First-principles data

When PbSn2Se3 in P-3m1 is calculated with PET-MAD-S 1.6 (machine-learned potential), the formation energy is -0.51 eV per atom. We ran PBEsol on ordered Sn0.5Ge0.5 in I212121 (ε_biax = -2.4% in the (001) plane, all other strains zero) and found that its density of states within about 0.2 eV of the Fermi level is 0.046 states/eV per atom, its energy relative to the unstrained cell is 13.74 meV/atom and its mean in-plane stress, positive in tension is -3.243 GPa. When ordered MgBr1.5I0.5 in P3m1 (uniaxial strain ∥ [11-20]: +1.5%) is calculated with PBE+D3(BJ), the lowest optical phonon at the zone centre (negative if imaginary) is 23.19 cm⁻¹ and the mean electronic relative permittivity is 3.686. When Ba2CuO2Te in P4/mmm (uniaxial strain ∥ [001]: +0.5%) is calculated with PBE, the mean transverse strain is -0.076 %.